{"compound": "triclinic Br8Li2PuSn", "space_group": "P-1", "method": "r²SCAN+rVV10", "conduction-band effective mass [m0]": 25.00}